Computed values

[HSE06] cubic Ba₂SrMnO₆ (Fm3̄m): calculated band gap = 0.00 eV
[HSE06] Rh2Cu (P-3m1), neutral Cu-on-Rh antisite, 27-atom cell: density of states within about 0.4 eV of the Fermi level = 0.750 states/eV per atom
[r2SCAN+rVV10] monoclinic CuFe₄NiO₈ (C2/m), Mn incorporated on the Fe sublattice (Mn_{Fe}) (4-fold site), dopant: Mn, 25% (remark: doubtful): net spin moment of the cell = 20 μB, largest spin moment on one atom = 4.064 μB
[PET-MAD-S 1.6 (machine-learned potential)] rhombohedral barium bismuthate, (101̄0)-oriented surface, t_film = 5.3 Å: surface energy = 0.93 J/m2
[r2SCAN] rhombohedral TaBSe (R3̄m), 2D sheet, number of layers: 2 (remark: doubtful): work function = 4.85 eV
[LDA] cubic VCo₂Ga (Fm3̄m), (110)-oriented surface, t_film = 8.0 Å: density of states within about 0.2 eV of the Fermi level = 1.054 states/eV per atom, largest spin moment on one atom = 0.000 μB
[AM05] cubic TiFeCoSn (F4̄3m), neutral Sn on the Co site (Sn_{Co}), cell size N_atoms = 32: density of states within about 0.4 eV of the Fermi level = 0.644 states/eV per atom, spin polarisation near the Fermi level = 33.87 %, net spin moment of the cell = 9 μB, largest spin moment on one atom = 1.080 μB
[HSE06] Ti2Nb3N5 (C2/m), (010) surface, 6.5 Å film: calculated band gap = 0.00 eV
[r2SCAN+SOC] HfTaN2 (P-3m1), Zr substituting for Hf, 1 in 9 (remark: doubtful: it includes the strain energy of another functional's geometry): substitution energy = -0.16 eV
[HSE06] cesium borohydride, thin film exposing the (001) face, thickness ≈ 14 Å, indices referred to the ordered cell, Br substituted for the outermost H: calculated band gap = 0.00 eV
[r2SCAN] RbKCuAs (P21/m), Ba substituting for Rb, 1 in 8: lattice constant a = 6.107 Å, lattice constant b = 5.895 Å, lattice constant c = 6.718 Å, mean distance from the doped site to its 14 nearest neighbours = 3.647 Å, change in volume per atom = -1.075 %
[r2SCAN] In2Al5P2As5 (Cm), neutral P-on-In antisite (next to 4 As), 42-atom cell, from the pure elements: formation energy = 2.37 eV
[rSCAN] tetragonal MnFe₂Ni₂ (P4/mmm): density of states within about 0.4 eV of the Fermi level = 0.630 states/eV per atom, spin polarisation near the Fermi level = -52.62 %, largest spin moment on one atom = 3.661 μB
[PET-OMat-S (machine-learned potential)] tetragonal HfNb₂Si₂ (P4/mbm): lowest optical phonon at the zone centre (negative if imaginary) = 87.76 cm⁻¹
[r2SCAN] monoclinic Au₄AgGa (P2/m): volume = 17.2 Å³/atom
[HSE06] hexagonal LaNiGa (P6₃/mmc), (112̄0)-oriented surface, t_film = 6.4 Å: density of states within about 0.2 eV of the Fermi level = 0.838 states/eV per atom
[LDA] Sn4As3Se (Cmmm): density of states within about 0.4 eV of the Fermi level = 0.450 states/eV per atom
[r2SCAN] CsCl-type neptunium arsenide (Pm3̄m), (110)-oriented surface, t_film = 12.1 Å (remark: doubtful: it includes the strain energy of another functional's geometry): surface energy = 0.63 J/m2
[AM05] hexagonal Nb₂Mn₃Rh (P6₃/mmc), neutral Nb on the Rh site (Nb_{Rh}), 36-atom supercell, referenced to the pure elements (remark: doubtful: it includes the strain energy of another functional's geometry): formation energy = 1.51 eV
[PET-OMat-S (machine-learned potential)] tetragonal Ru₄Cu₃Al₇ (P4/mmm): bulk modulus = 157 GPa
[DD-RSH-CAM] stannite copper zinc germanium sulfide (I4̄2m), Si incorporated on the Ge sublattice (Si_{Ge}), 1 of 5 replaced: calculated widest gap near the Fermi level = 2.225 eV, calculated gap between filled and empty levels = 2.225 eV [experiment: undoped Cu2ZnGeS4 (stannite, I-42m): band gap 2.25 eV (300 K, direct)]
[PBEsol] monoclinic ZrTi₅C₆ (C2/m), (010)-oriented surface, t_film = 13.9 Å: surface energy = 3.89 J/m2
[HSE06] rhombohedral Mo₃Te₄ (R3̄), B incorporated on the Te sublattice (B_{Te}) (3-fold site), 1 of 16 replaced: calculated gap between filled and empty levels = 0.000 eV
[r2SCAN] InGa4NAs4 (Cm), neutral As vacancy (site 4 of 4), 30-atom cell, from the pure elements: formation energy = 2.75 eV
[OFR2] orthorhombic CSn₂Pb (Pmn2₁): density of states within about 0.4 eV of the Fermi level = 0.402 states/eV per atom
[r2SCAN] MgTiPtPd (F-43m), neutral Pt vacancy, 32-atom cell, from the pure elements: formation energy = 2.62 eV
[LDA] trigonal BaMg₂N₂O₈ (P3̄): electron effective mass = 0.59 m_e
[HISS] monoclinic lanthanum dititanate (C2/m), (110)-oriented surface, t_film = 11.6 Å: ionization potential = 7.62 eV
[PBE0] monoclinic TiSnPt₂S₈ (P2/m), neutral S on the Pt site (S_{Pt}) (site 2 of 2), cell size N_atoms = 24: calculated widest gap near the Fermi level = 0.348 eV, calculated gap between filled and empty levels = 0.348 eV
[HSE06] MgZrN2 (I41/amd), (101) surface, 8.0 Å film: calculated smallest direct gap = 2.707 eV
[MACE-MPA-0 (machine-learned potential)] orthorhombic HfZrSn (Pnma): formation energy = -0.37 eV/atom
[PBEsol] IrPd5 (P-6m2), (11-20) surface, 5.5 Å film: work function = 5.12 eV